- monoclinic HfO₂, Li–Ti defect pair (Liᵢ–Ti_Hf), q = +1: r2SCAN Bader charge of O (one atom 2.9 Å from the defect's centre) -1.32 e, Bader charge of Hf (one atom 3.0 Å from the defect's centre) 2.65 e, Bader charge of O (one atom 3.0 Å from the defect's centre) -1.31 e, Bader charge of Hf (one atom 3.3 Å from the defect's centre) 2.66 e, Bader charge of Hf (one atom 3.4 Å from the defect's centre) 2.63 e, Bader charge of Hf (one atom 3.6 Å from the defect's centre) 2.66 e
- an isolated pair of neutral Tc and Re atoms, lowest electronic state found, the interaction energy over the bare nuclei's repulsion: scalar-relativistic r2SCAN (remark: not checked against measurements; r2SCAN's free Tc atom has a configuration that isn't the lowest in CCSD(T); lacks spin-orbit coupling, which matters here) screening function (1.1 Å apart) 0.00313, screening function (1.2 Å apart) 0.00201, screening function (1.3 Å apart) 0.00124, screening function (1.4 Å apart) 0.000719, screening function (1.5 Å apart) 0.000373, screening function (1.6 Å apart) 0.000149
- N-adsorbed Ag(111) (θ = 6.9 N/nm², initially adsorbate-free surface), 0.86 nm² surface cell: r2SCAN+rVV10 (remark: a rebuilt layer, which a real surface needn't reach; from a provisional projection) mean ICOHP of the intact back bonds to Ag before the modification (surface Ag bonded to 1 N of the added atoms) -0.60 eV, mean ICOHP of the intact back bonds to Ag after the modification (surface Ag bonded to 1 N of the added atoms) -0.54 eV
- Ta_Si substitutional defect at the (131) twin boundary in C54-type TiSi₂, 0.73 nm² of boundary area per solute atom, cell axes in order of increasing length a, b, c: RPBE (remark: not checked against measurements) Rice-Wang change in the work of separation per solute atom (negative if embrittling) (solute left where the cleavage finds it) 0.12 eV